Computed values

R-3m PtCoO2(01-12) on F-43m NbFeSb(110); r2SCAN+rVV10; shortest distance across 2.03 Å; interface dipole 1.14 eV
Pnma NdBO3(101) with a P-6m2 TaN(11-20) overlayer; r2SCAN+rVV10; shortest distance across 2.06 Å; interface dipole 2.41 eV
P2/c InTaO4(11-1) with a Pm-3m LaPb3(100) overlayer; r2SCAN+rVV10; shortest distance across 2.20 Å; interface dipole -1.31 eV
Fm-3m HfO2(110) with a Pm-3m Ni3Ge(110) overlayer; r2SCAN+rVV10; shortest distance across 1.91 Å; interface dipole 1.08 eV
P213 ZrOS(100) with a Pm-3m HoMg(100) overlayer; r2SCAN+rVV10; shortest distance across 2.22 Å; interface dipole -1.67 eV
I4/mmm Pa(110) on P-3m1 CaZn2As2(0001); r2SCAN+rVV10; shortest distance across 2.90 Å; interface dipole -0.23 eV
F-43m InAs(110) with a P42/mnm IrO2(100) overlayer; r2SCAN+rVV10; shortest distance across 1.92 Å; interface dipole 1.41 eV
Ima2 Ba2In2O5(100) with a Pm-3m TaIr3(100) overlayer; r2SCAN+rVV10; shortest distance across 1.82 Å; interface dipole -0.91 eV
F-43m AlSb(100) with a Fm-3m Ir(100) overlayer; r2SCAN+rVV10; shortest distance across 2.45 Å; interface dipole 0.26 eV
P212121 BaGeO3(001) with a Pmmn Ag3Sn(021) overlayer; r2SCAN+rVV10; shortest distance across 2.18 Å; interface dipole 1.98 eV
Cmc21 Mg2PN3(100) with a Fm-3m ThSe(100) overlayer; r2SCAN+rVV10; shortest distance across 2.44 Å; interface dipole 1.12 eV
Pm-3m YAg(111) on P63/mmc MoSe2(0001); r2SCAN+rVV10; shortest distance across 2.79 Å; interface dipole -1.85 eV
I41/a SrWO4(101) with a C2/m Ta2Te3(20-1) overlayer; r2SCAN+rVV10; shortest distance across 3.18 Å; interface dipole 0.22 eV
Fm-3m PbSe(110) with a C2/m TaTe2(20-1) overlayer; r2SCAN+rVV10; shortest distance across 3.42 Å; interface dipole 0.30 eV
P3221 SiO2(10-10) with a P-3m1 Sc2C(10-10) overlayer; r2SCAN+rVV10; shortest distance across 1.80 Å
Pa-3 FeS2(100) with a Fm-3m Co2FeSi(100) overlayer; r2SCAN+rVV10; shortest distance across 2.20 Å; interface dipole -0.37 eV
I4/mcm TlInTe2(100) with a P63/mmc Hf(0001) overlayer; r2SCAN+rVV10; shortest distance across 2.78 Å; interface dipole -0.09 eV
C2/c SrGeO3(11-1) with a Cmcm ZrSi(010) overlayer; r2SCAN+rVV10; shortest distance across 1.68 Å; interface dipole 0.17 eV
I-42d ZnSiAs2(101) with an Im-3m Nb(110) overlayer; r2SCAN+rVV10; shortest distance across 2.56 Å; interface dipole 0.23 eV
Fm-3m CaF2(111) with an I4/mcm Nb5Ge3(211) overlayer; r2SCAN+rVV10; shortest distance across 2.11 Å; interface dipole 1.12 eV
Pmc21 InGaN2(010) [wurtzite (10-10)] with a Fm-3m HfN(100) overlayer; r2SCAN+rVV10; shortest distance across 2.07 Å; interface dipole -1.83 eV
Fm-3m Mg2Sn(111) with a Pm-3m ScAl3(100) overlayer; r2SCAN+rVV10; shortest distance across 2.70 Å; interface dipole 0.49 eV
P4/nmm WO3(001) with a R-3c LaCuO3(01-12) overlayer; r2SCAN+rVV10; shortest distance across 2.58 Å; interface dipole -2.91 eV
Pca21 HfO2(100) with an I-4 Ti3Ge(100) overlayer; r2SCAN+rVV10; shortest distance across 2.01 Å; interface dipole -0.72 eV
I41/amd TiO2(101) with a P-6m2 NbN(10-11) overlayer; r2SCAN+rVV10; shortest distance across 1.94 Å; interface dipole -1.36 eV
P63/mmc Lu(10-10) on Pnma GeS(100); r2SCAN+rVV10; shortest distance across 2.49 Å; interface dipole -0.72 eV
Pn-3m Cu2O(111) with a P63/mmc TaS2(0001) overlayer; r2SCAN+rVV10; shortest distance across 2.22 Å; interface dipole 1.34 eV
I-42d AgGaTe2(110) with a Pnma Co2Si(100) overlayer; r2SCAN+rVV10; shortest distance across 2.32 Å; interface dipole -0.48 eV
P63/mmc LiO(0001) with a P63/mmc Hf(0001) overlayer; r2SCAN+rVV10; shortest distance across 1.98 Å; interface dipole 1.66 eV
R-3 CaSnO3(0001) with a Pm-3m Ni3Si(111) overlayer; r2SCAN+rVV10; shortest distance across 2.80 Å; interface dipole 1.76 eV
Pm-3m RbCaF3(110) with an Im-3 IrSb3(110) overlayer; r2SCAN+rVV10; shortest distance across 2.09 Å
F-43m YPtSb(100) with a P63/mmc Zr(0001) overlayer; r2SCAN+rVV10; shortest distance across 2.56 Å; interface dipole 0.54 eV